DFT results

With HSE06-D3(BJ)//r2SCAN+rVV10 with a ωB97M-V cluster correction, we obtain for the reaction H(g) + Cl* → HCl(g) (abstraction by a radical) at a surface Ge atom on Ge(001)-(2×1):Cl (in-plane supercell area 2.56 nm²) (remark: not checked against measurements) an adsorption energy before reaction (negative if bound) of 0.01 eV, a reaction energy (from the separated reactants to the separated products) of -0.93 eV, a reaction energy (from the separated reactants to the adsorbed products, before desorption) of -1.19 eV and a desorption energy of the gaseous product of 0.26 eV.